{"compound": "ionization of the monoanion [WO2(HPO4)(OH)(H2O)2]⁻ to the dianion [WO2(HPO4)(OH)2(H2O)]²⁻ and H⁺ in aqueous media", "system": "ligand, in any protonation state: phosphate", "method": "DLPNO-CCSD(T)/CBS//B3LYP-D4 plus ωB97M-V/SMD solvation with no outer waters and a literature proton hydration energy", "remark": "the same calculation in ωB97M-V/SMD missed its lab check; the method's mean absolute error on like measurements is 4.4 log units", "pKa at 25 °C": 6.3}
{"compound": "4H-silicon carbide", "space_group": "P63mc, hexagonal", "system": "Co_i, lowest-energy state along the hop path", "method": "DFT-PBEsol", "remark": "the supercell may bias an open shell's anisotropy; not checked against measurements", "lowest principal value of the elastic dipole (positive if it expands the crystal) (charge +1, Fermi level at the valence band top) [eV]": 3.9, "middle principal value of the elastic dipole (positive if it expands the crystal) (charge +1, Fermi level at the valence band top) [eV]": 13.3, "highest principal value of the elastic dipole (positive if it expands the crystal) (charge +1, Fermi level at the valence band top) [eV]": 13.3}
{"compound": "N2O/a-SiO2 (dried surface, strained exposed Si, 1.4 free OH nm⁻²)", "system": "intact molecule, surface coverage 0.69 nm^-2", "method": "r2SCAN+rVV10", "remark": "one small patch, and a learned potential made the glass; the surface is metastable, as it has a lower form", "net Bader charge on the adsorbate [e]": -0.02, "vacuum level shift on adsorption [eV]": -0.09}
{"compound": "CH2CHOH adsorbed on the Ru(0001) surface", "method": "rev-vdW-DF2", "O-H bond length within the adsorbate [Å]": 0.98}
{"compound": "layered hexagonal (held flat) Al0.67Sc0.33N with Be on 8.33% of the cation sites and O on 8.33% of the anion sites", "system": "stress-free, one quasi-random Al28Sc16Be4N44O4 cell", "method": "DFT-r2SCAN", "remark": "not checked against measurements", "energy relative to the wurtzite phase [meV per formula unit]": 101.9}
{"compound": "gaseous TeHPh⁺", "system": "doublet, cation of: hydrido(phenyl)tellurium", "method": "ωB97X-D3(BJ)", "zero-point energy [eV]": 2.677}
{"compound": "the gas-phase reaction Ir(EtCp)(chd) → Ir(cyclo[C(CH2)CHCHCHCH])(chd) + CH3", "system": "chd: 1,3-cyclohexadiene", "method": "ωB97M(2)//PBE0-D3(BJ)", "remark": "not checked against measurements", "reaction enthalpy at 298 K [kJ/mol]": 346.5}
{"compound": "bare TiN(100)", "system": "reaction Mo(NtBu)2(NMe2)2 → Mo(NtBu)2(NMe2)* + NMe2* (Mo(NtBu)2(NMe2)2 = bis(tert-butylimido)bis(dimethylamido)molybdenum) at a full inhibitor layer of 3-hexyne (bound by hexyne → C6H9* + ½ H2; 2.8 per nm²), 1.78 nm² cell, gas at 10 Pa", "method": "transition-state theory on optB88-vdW//r2SCAN+rVV10", "remark": "not checked against measurements; an unconfirmed saddle; its electronic state is in doubt; the inhibitors move aside, over an unknown barrier; with estimated vibrations", "Arrhenius activation energy of the reaction from the adsorbed state (250 °C) [eV]": 2.26, "log10 of the rate constant of the reaction from the adsorbed state in s⁻¹ (250 °C)": -13.2, "log10 of the forward rate per site in s⁻¹, ignoring the reverse reaction (250 °C)": -20.5}
{"compound": "beryllium telluride", "space_group": "F-43m, cubic", "system": "extrinsic (extra-plane) stacking fault on (111)", "method": "DFT-r2SCAN", "remark": "not checked against measurements", "fault energy [mJ/m²]": 23.9, "fault energy before relaxation [mJ/m²]": 25.8}
{"compound": "gaseous Rh(OAc)", "system": "name: (acetato)rhodium", "method": "binary-encounter-Bethe (BEB) theory on Hartree-Fock orbitals with an ωB97M-V threshold", "remark": "not checked against measurements; Hartree-Fock's electronic state may differ from DFT's", "total electron-impact ionization cross section at 10 eV [Å²]": 0.149, "total electron-impact ionization cross section at 12 eV [Å²]": 0.552, "total electron-impact ionization cross section at 15 eV [Å²]": 1.84, "total electron-impact ionization cross section at 20 eV [Å²]": 4.45, "total electron-impact ionization cross section at 30 eV [Å²]": 8.40, "total electron-impact ionization cross section at 50 eV [Å²]": 11.9}
{"compound": "a-InGaZnO4", "system": "O atom (bonded to 1 Ga and 2 Zn; 3.42 Å from the defect) at interstitial H (charge -1; as a hydroxyl; nearest metals Ga at 2.2 Å, Zn at 2.4 Å, Ga at 2.4 Å, In at 2.9 Å and Ga at 3.0 Å)", "method": "DFT-r2SCAN", "remark": "not checked against measurements; a learned potential made the glass; metals trap two of the electrons, and in HSE06 such forms are almost never as stable as charge +1; includes a lasting rearrangement of the glass; without the cell's charged background, about 0.2 eV higher per unit of positive charge; with the core hole its sign may differ", "initial-state O 1s binding-energy shift (relative to its element's mean in the defect-free film) [eV]": -0.34, "initial-state O 1s binding-energy shift (relative to the same atom without the defect) [eV]": -0.13}
{"compound": "reaction AlH3(N(CH3)3)(g) + 1/2 [RhCl3]2(g) → RhAl(s) + N(CH3)3(g) + 3 HCl(g)", "method": "RPBE//rev-vdW-DF2", "remark": "this method missed its lab check, putting depositions too far uphill", "electronic reaction energy [eV]": -3.93, "reaction free energy with each gas at 1 bar (200 °C) [eV]": -5.41, "reaction free energy with each gas at 1 bar (300 °C) [eV]": -5.70, "reaction free energy with each gas at 1 bar (400 °C) [eV]": -5.99}
{"compound": "MgO", "space_group": "Fm-3m", "system": "Ce on Mg's site, charge +2, no free-carrier scattering, 1e20 defects/cm³", "method": "PBEsol (partly with r2SCAN force constants) + T-matrix and Boltzmann transport", "remark": "the same calculation in r2SCAN missed its lab check on dopants that give free carriers; the defect's scattering is probably a little low", "lattice thermal conductivity at 200 K [W/(m K)]": 47.0, "lattice thermal conductivity at 400 K [W/(m K)]": 27.4, "lattice thermal conductivity at 600 K [W/(m K)]": 18.9}
{"compound": "AsH3 adsorbate on chlorinated P2_1/c HfO2(-111), 2.3 terminal and 6.9 bridging Cl nm⁻²", "system": "intact molecule, surface coverage 0.76 nm^-2", "method": "r2SCAN+rVV10", "deformation energy of the surface [eV]": 0.00, "deformation energy of the adsorbate [eV]": 0.00, "interaction energy of the deformed adsorbate and surface [eV]": -0.22, "nonlocal dispersion term of the adsorption energy [eV]": -0.14, "zero-point energy change on adsorption [eV]": 0.03, "highest harmonic wavenumber of the adsorbate [cm-1]": 2213}
{"compound": "reaction MoO(EtCp)* → Mo(EtCp)* + O* on Mo(110)", "method": "r2SCAN+rVV10//rev-vdW-DF2", "remark": "the same calculation in rev-vdW-DF2 missed its lab check", "activation barrier from the adsorbed reactant [eV]": 0.84}
{"compound": "zirconium nitride", "space_group": "Fm-3m, cubic", "system": "vacancy-assisted W migration, on the Zr sublattice, in a pair with one Zr vacancy", "method": "optB86b-vdW on r2SCAN geometries", "remark": "not checked against measurements", "solute-vacancy binding energy (positive if they attract) [eV]": 0.22}
{"compound": "one tungsten atom incorporated on the aluminum sublattice of IrAl at 4.4 Å below the Al/Ir-terminated (110) face", "method": "rev-vdW-DF2", "height of W above the clean surface's top atoms [Å]": -4.29, "displacement of W from the lattice site [Å]": 0.10, "distance from W to the nearest Ir [Å]": 2.54, "distance from W to the nearest Al [Å]": 3.01, "Bader charge of W [e]": 1.15, "largest displacement of a host atom [Å]": 0.16}
{"compound": "β-Si3N4(0001) with NH2 and NH coverages of 6.0 and 6.0 nm⁻²", "system": "band of the antisymmetric N-H stretch of weakly hydrogen-bonded NH2 bonded to Si (3 modes per cell) at the reacting site before the step N-H* + Hf(OMe)4 → N-Hf(OMe)3* + MeOH, in-plane cell area of 1.5 nm²", "method": "rev-vdW-DF2", "mean length of the stretching bonds [Å]": 1.021}
{"compound": "amorphous In-Ga-Zn oxide (In:Ga:Zn = 3:1:2)", "system": "Zn atom (bonded to 4 O; 3.98 Å from the defect) at an O vacancy (charge +2; the missing O was bonded to 1 In, 1 Ga and 2 Zn; nearest metals Zn at 2.0 Å, Zn at 2.3 Å, In at 2.6 Å, Ga at 2.6 Å and In at 3.3 Å)", "method": "HSE06 on r2SCAN geometries", "remark": "such values missed their lab check; a learned potential made the glass", "quadrupole coupling C_Q of ⁶⁷Zn [MHz]": 19.7}
{"compound": "bare W(110) slab", "system": "tetrakis(ethylmethylamido)hafnium adsorbed on a full inhibitor layer of trimethoxy(propyl)silane (bound by Si(nPr)(OMe)3 → SiC5H13O2* + CH2O* + ½ H2; 2.0 per nm²), less one molecule per cell,, A = 1.48 nm² per cell", "method": "rev-vdW-DF2//r2SCAN+rVV10", "remark": "not checked against measurements; the reference layer relaxed to a lower form", "molecular adsorption energy (negative if bound) [eV]": -1.17}
{"compound": "amorphous In-Ga-Zn oxide (In:Ga:Zn = 10:1:1)", "system": "O atom (bonded to 3 In; 3.36 Å from the defect) at an O vacancy (charge +2; the missing O was bonded to 2 In and 1 Zn; nearest metals In at 2.1 Å, Zn at 2.2 Å, In at 2.6 Å, In at 3.3 Å and In at 3.4 Å)", "method": "LAK on r2SCAN geometries", "remark": "such values missed their lab check; a learned potential made the glass", "quadrupole coupling C_Q of ¹⁷O [MHz]": -3.37}
{"compound": "an intermediate of the gas-phase ligand exchange Ru(EtCp)2 + Al(CH3)3 → Ru(EtCp)(CH3) + Al(EtCp)(CH3)2", "system": "singlet, with both the old and the new bonds", "method": "ωB97X-D3(BJ)", "entropy at 298 K and 1 bar relative to the separated reactants [J/(mol K)]": -186.4, "Ru-Al distance (additional bond between the two reactants) [Å]": 2.74, "Ru-Al Mayer bond order (additional bond between the two reactants)": 0.16, "Ru-H distance (additional bond between the two reactants) [Å]": 2.12, "Ru-H Mayer bond order (additional bond between the two reactants)": 0.13, "total Hirshfeld charge on the first reactant's atoms [e]": 0.23}
{"compound": "rutile tin dioxide", "system": "substitutional vanadium impurity at the Sn site, charge +1, atom: Sn with 6 O at 2.03 to 2.15 Å, 3.2 Å from the defect", "method": "DFT-r2SCAN", "Bader charge of Sn (ground state) [e]": 2.56, "change in the Bader charge of Sn (from the perfect crystal) [e]": -0.02}
{"compound": "zirconia", "space_group": "Pca21, orthorhombic", "system": "Ru_i", "method": "DD-RSH-CAM", "remark": "a lower state may be missing; less sure for a partly filled d or f shell; this method missed its lab check", "transition level above valence band (0/-2) [eV]": 5.31, "transition level below conduction band (0/-2) [eV]": 1.16}
{"compound": "clean Si(111)-2×2 with adatoms", "system": "band of the Si-B stretch of BH3 bonded to Si (mixed with the motion of the slab's own bonds; one mode per cell) at the reacting site after the step B2H6(g) → BH3* + BH3(g) (at an adatom and the nearest rest atom (bare Si and bare Si)), 1.5 nm² cell", "method": "rev-vdW-DF2", "remark": "the product may have lower forms", "mean length of the stretching bonds [Å]": 2.025}
{"compound": "interstitial O in non-crystalline Ga-Zn oxide of metal ratio Ga:Zn = 1:5", "system": "where at net charge 0 the defect is a peroxide dumbbell, its two O ends bound to Zn at 1.93/2.08 Å and 1.94/1.98 Å respectively", "method": "DD-PBE0", "remark": "a learned potential made the glass; not checked against measurements, and a related check on crystals missed; one site in one model; includes a lasting rearrangement of the glass", "transition level below conduction band (0/-2) [eV]": 1.66, "transition level above valence band (0/-2) [eV]": 1.92}
{"compound": "aqueous conversion of [Ce(H3SiO4)(OH)(H2O)6]⁺ (square antiprismatic, doublet, ligand bound by 1 O, protonated at O ×3) to [Ce(H2SiO4)(H2O)7]⁺ (dodecahedral, doublet, ligand bound by 1 O, protonated at O ×2)", "system": "balanced by liquid water; ligand, in any protonation state: silicate", "method": "r2SCAN-D4/SMD//B3LYP-D4 with no outer waters", "remark": "not checked against measurements; Ce's f orbital was held fixed, which can move it by several kJ/mol", "standard Gibbs energy change at 25 °C [kJ/mol]": 19.9}
{"compound": "Σ75 (7-51)[11-2] symmetric tilt grain boundary in CsCl-type RuAl", "method": "DFT-r2SCAN", "remark": "not checked against measurements", "grain boundary energy [J/m²]": 1.726, "excess volume per area [Å]": 0.32}
{"compound": "Cu (110) surface, no adsorbates", "system": "etch step CH3Cl(g) → CH3 (on 2 Cu) + Cl (on 2 Cu) (CH3Cl breaking its C-Cl bond), surface area of 1.08 nm² per cell", "method": "r2SCAN+rVV10", "remark": "not checked against measurements; a structure isn't fully relaxed", "activation barrier (from the adsorbed state) [eV]": 0.66, "transition-state energy (relative to the separated reactants) [eV]": 0.05, "reverse barrier [eV]": 2.27, "overall barrier (largest rise from any state to a later one) [eV]": 0.66}
{"compound": "substitutional H at the Si site 0.3 Å below the Ni/Si-terminated NiSi(111) surface", "system": "axes b < a < c, H sits at the side of the vacancy, whose formation is included", "method": "r2SCAN+rVV10 on rescaled rev-vdW-DF2 geometries", "remark": "the same calculation in rev-vdW-DF2 missed its lab check on pure metals", "substitution energy (H taken from gaseous ½ H2, Si returned to solid Si) [eV]": 0.94, "segregation energy (from the like site 4.9 Å deep, negative if this site is favored) [eV]": -0.68}
{"compound": "isolated system of one neutral boron atom and one neutral cobalt atom", "system": "lowest unrestricted SCF solution located", "method": "scalar-relativistic MP2", "remark": "unlike r2SCAN's", "net number of unpaired spins (1.4 Å apart)": 0.00}
{"compound": "GaAs", "space_group": "F-43m", "system": "interstitial Li at the coherent twin boundary on (111), a rotation twin, charge +1", "method": "HSE06 on r2SCAN geometries (VASP)", "remark": "not checked against measurements; uncertain by about 0.005 eV from the potential step across the fault", "segregation energy (on the lowest site in the fault, negative if bound, from the side of the polar fault on which the guest's energy is lower) [eV]": -0.007}